Pb<sub>4</sub>P<sub>2</sub>IBr (P2/m); PET-MAD-S 1.6 (machine-learned potential); wavenumber of the lowest-lying optical phonon at the Brillouin zone centre (negative if imaginary): 28.91 1/cm
SrCa<sub>4</sub>CdTe<sub>6</sub> (C2/m); PBEsol; wavenumber of the lowest-lying optical phonon at the Brillouin zone centre (negative if imaginary): 42.53 1/cm; average high-frequency dielectric constant: 7.676; mean long-wavelength refractive index: 2.771
HfV<sub>2</sub>Al<sub>4</sub> (I4/mmm); PBEsol; wavenumber of the lowest-lying optical phonon at the Brillouin zone centre (negative if imaginary): 103.3 1/cm
CuInSe<sub>2</sub> (copper indium diselenide) (Pm), at 0.5 GPa; rVV10; wavenumber of the lowest-lying optical phonon at the Brillouin zone centre (negative if imaginary): 18.12 1/cm
Zn<sub>4</sub>Hg<sub>2</sub>Se<sub>2</sub>TeS<sub>3</sub> (C2); r2SCAN; wavenumber of the lowest-lying optical phonon at the Brillouin zone centre (negative if imaginary): 23.45 1/cm
Ti<sub>3</sub>S<sub>3</sub>Se<sub>2</sub>Te (R3), at 1 GPa; rVV10; wavenumber of the lowest-lying optical phonon at the Brillouin zone centre (negative if imaginary): 97.33 1/cm
FrK<sub>4</sub>Br<sub>5</sub> (Immm); r2SCAN; wavenumber of the lowest-lying optical phonon at the Brillouin zone centre (negative if imaginary): 21.52 1/cm; average high-frequency dielectric constant: 2.468; mean long-wavelength refractive index: 1.571
PdNiGa<sub>2</sub> (P4/mmm); PET-OMat-S (machine-learned potential); wavenumber of the lowest-lying optical phonon at the Brillouin zone centre (negative if imaginary): 81.03 1/cm
Zr<sub>2</sub>AgAs<sub>4</sub> (P-4m2); PET-OMat-S (machine-learned potential); wavenumber of the lowest-lying optical phonon at the Brillouin zone centre (negative if imaginary): 57.66 1/cm
HfTe (Pnma); PET-OMat-S (machine-learned potential); wavenumber of the lowest-lying optical phonon at the Brillouin zone centre (negative if imaginary): 73.98 1/cm
BaAg<sub>2</sub>SnS<sub>4</sub> (I222); HSE06; wavenumber of the lowest-lying optical phonon at the Brillouin zone centre (negative if imaginary): 42.60 1/cm
Ca<sub>3</sub>STe<sub>2</sub> (I4/mmm); PET-OMat-S (machine-learned potential); wavenumber of the lowest-lying optical phonon at the Brillouin zone centre (negative if imaginary): 50.81 1/cm
Cs<sub>2</sub>SnCl<sub>5</sub>I (I4mm), on the lattice of Cs2GeCl5I; r2SCAN; wavenumber of the lowest-lying optical phonon at the Brillouin zone centre (negative if imaginary): 37.09 1/cm; average high-frequency dielectric constant: 3.061; mean long-wavelength refractive index: 1.750
ZrWS4 (P-6m2); HSE06+D3(BJ); wavenumber of the lowest-lying optical phonon at the Brillouin zone centre (negative if imaginary): 36.74 1/cm
SiC (silicon carbide) (Imm2); PET-MAD-S 1.6 (machine-learned potential); wavenumber of the lowest-lying optical phonon at the Brillouin zone centre (negative if imaginary): 282.4 1/cm; mean κ<sub>lat</sub> (T = 300 K): 240.5 W/(m·K); lattice thermal conductivity (κ<sub>xx</sub> + κ<sub>yy</sub> + κ<sub>zz</sub>)/3 at room temperature with one isotope per element: 263.2 W/(m·K); vs expt.: SiC (phase not stated): thermal conductivity = 4.9 W/(cm K) (300 K)
MgGeO<sub>3</sub> (magnesium metagermanate) (R32); rigid-ion Morse (force field); wavenumber of the lowest-lying optical phonon at the Brillouin zone centre (negative if imaginary): 188.5 1/cm